HSE06 hybrid DFT predicts that hexagonal WSc6Sb2(10-10) (P-62m, no. 189) (film thickness 19.6 Å) has a theoretical VBM–CBM gap of 0.0 eV. PET-OMat-S (machine-learned potential) predicts that monoclinic In5Rh2 (C2/m, no. 12) has a formation energy from the elements of -0.3 eV/atom. GW (G0W0 from HSE06) gives a P_{N} center in orthorhombic LaBaNO (Pmc21, no. 26) (12.5% P doping) a theoretical widest band gap in the vicinity of the Fermi level of 2.119 eV and a theoretical HOMO-LUMO gap of 2.119 eV. HSE06 hybrid DFT gives monoclinic ordered Cd0.2Hg0.8S0.5Se0.5 (Cm, no. 8) a formation energy from the elements of -0.4 eV/atom. r2SCAN meta-GGA predicts that cubic AlIrZrMg (F-43m, no. 216) has a V/N of 17 Å³ per atom. r2SCAN meta-GGA predicts that an As_{Cu} center in MoCuO4-III (1 out of 4) (remark: not the ground state) has a total magnetization of the cell of 2 μB and a largest local magnetic moment (spin contribution) of 0.595 μB. DFT (PBEsol) gives orthorhombic In3Sr2(100) (Fdd2, no. 43) (film thickness 5.6 Å) a surface energy σ of 0.7 J m-2. OFR2 predicts that a (100)-oriented slab of GaZn2CaSi (thickness ≈ 8 Å, indices referred to the ordered cell, La substituted for the outermost Ca) has a WF of 3.6 eV. SG4 gives the (100) surface of InAlAsSb (Pmn21) (15.1 Å film) a valence band maximum below the vacuum level of 4.8 eV. HSE06 hybrid DFT predicts that Ta substituting for V (9-fold site) in V3Al (P4/mmm) (16.7% Ta) has a N(E) within ~0.4 eV of E_F of 0.514 states/eV per atom. r2SCAN meta-GGA gives monoclinic TlLa2NaSeS3 (Pm, no. 6) a V/N of 29 Å³ per atom. r2SCAN meta-GGA predicts that Pb substituting for Nb (5-fold site) in BaNb4O6 (P4/mmm) (6.25% Pb) has a lattice parameter along the a axis of 4.234 Å, a unit cell dimension c of 8.200 Å, a mean distance between the dopant and its 5 nearest neighbours of 2.255 Å and a relative change in volume per atom of 1.829 %. DFT (PBEsol) gives an I_{Se} center (site 2 of 3) in triclinic In2ZnSSe3 (P1, no. 1) (1 out of 15) a theoretical widest band gap in the vicinity of the Fermi level of 1.002 eV and a theoretical HOMO-LUMO gap of 0.000 eV. HLE16 predicts that a 2D sheet of monoclinic W3S4Te2 (Cm, no. 8) (2 monolayers) (remark: doubtful) has an E_vac − E_CBM of 4.4 eV. SCAN+rVV10 gives a Se_{Bi} center in orthorhombic BiGaNi2Hf2 (Fdd2, no. 43) (1 out of 4) (remark: doubtful: it includes the strain energy of another functional's geometry) a ΔE_sub of -0.2 eV. HSE06 hybrid DFT predicts that monoclinic Zr6C3N (C2, no. 5) has a theoretical VBM–CBM gap of 0.0 eV. HSE06 hybrid DFT predicts that a Zn_{Al} center in rhombohedral Al3VZr2 (R-3m, no. 166) (1 out of 12) has a ΔE_sub of 0.6 eV. DFT (PBEsol) gives tetragonal SnPdRh2 (I4/mmm, no. 139) a formation energy from the elements of -0.3 eV/atom. HSE03 gives a Cu_{Li} center in cubic EuLiH3 (Pm-3m, no. 221) (1 out of 7) a N(E) within ~0.4 eV of E_F of 0.005 states/eV per atom, a total magnetization of the cell of 49 μB and a largest local magnetic moment (spin contribution) of 6.865 μB. DFT (PBEsol) predicts that As substituting for Ge in Ca3PdAl3Ge2 (P31m) (1 in 6) has a N(E) within ~0.4 eV of E_F of 0.316 states/eV per atom. r2SCAN meta-GGA gives Mg2Rh (C2/m) a V/N of 17 Å³ per atom. PBEsol+D3(BJ) predicts that trigonal Zn3S2Se(11-20) (P3m1, no. 156) (film thickness 5.8 Å) (remark: doubtful: it includes the strain energy of another functional's geometry) has a surface energy σ of 0.8 J m-2. r2SCAN meta-GGA gives orthorhombic MoZr2Ge6(001) (C222, no. 21) (film thickness 20.6 Å) a mean nearest-neighbour (NN) spacing of 2.680 Å, a film thickness (nucleus to nucleus) of 18.44 Å and a separation of the closest pair of atoms of 2.621 Å. HSE06 hybrid DFT predicts that BeCd2ZnS4 (R3m) has a theoretical lowest direct band-gap energy E_dir of 2.655 eV. HSE06 hybrid DFT predicts that cubic WK3S4 (I-43m, no. 217) (remark: doubtful: it includes the strain energy of another functional's geometry) has a formation energy from the elements of -1.0 eV/atom. BLYP gives hexagonal In3Cu2Au3Pd(10-10) (P-62m, no. 189) (film thickness 19.8 Å) a WF of 4.3 eV. r²SCAN+D3(BJ)-ATM+SOC predicts that a Cl_{Te} center in WC-type ZrTe (1 out of 18) has a N(E) within ~0.4 eV of E_F of 0.345 states/eV per atom. DFT-LDA gives a 2D sheet of monoclinic Ga6Te2Se3S (Cm, no. 8) (2 monolayers) (remark: doubtful) an E_vac − E_CBM of 4.4 eV. HSE06 hybrid DFT predicts that monoclinic Au2RhSr8 (C2/m, no. 12) (remark: doubtful: it includes the strain energy of another functional's geometry) has a formation energy from the elements of -0.4 eV/atom. HSE12s gives La2GaAl5 (Amm2) a N(E) within ~0.4 eV of E_F of 0.287 states/eV per atom. r2SCAN meta-GGA gives a Sn_{In} center in tetragonal InCuAu (I4mm, no. 107) (20% Sn doping) a lattice parameter along the a axis of 3.537 Å, a unit cell dimension c of 8.325 Å, a mean distance between the dopant and its 10 nearest neighbours of 2.862 Å and a relative change in volume per atom of 1.664 %. r2SCAN meta-GGA predicts that the (110) surface of Nb6CP2 (C2/m) (9.5 Å film) has a mean nearest-neighbour (NN) spacing of 2.302 Å, a film thickness (nucleus to nucleus) of 8.463 Å and a separation of the closest pair of atoms of 2.052 Å.